{"formula": "AgNiSO4F", "sg": "P-1", "case": "neutral F vacancy, 32-atom cell", "xc": "r2SCAN meta-GGA", "average outward movement of the atoms coordinating the defect site [Å]": -0.083, "maximum host-atom displacement [Å]": 0.835}